Simulation summary

- WMoSe2S2 (P-6m2): r2SCAN+rVV10 net magnetic moment μ 0.00 μB per atom
- Ti3CdC2 (P3m1): r²SCAN (remark: the magnetic order is undecided) net magnetic moment μ 0.00 μB per atom
- LiMgGa2AlTe4 (P2_1/c): r2SCAN+rVV10 net magnetic moment μ 0.00 μB per atom
- Ca2PdV2O8 (C2/m): r2SCAN+rVV10 net magnetic moment μ 0.00 μB per atom
- Ge3Sb4Se9S3 (R3c): r²SCAN net magnetic moment μ 0.00 μB per atom
- SiTe2 (Ibam): HSE net magnetic moment μ 0.00 μB per atom
- LiAl3GeSb2 (P3m1): r²SCAN net magnetic moment μ 0.00 μB per atom
- Zr3C2Br2 (P-3m1): r²SCAN net magnetic moment μ 0.00 μB per atom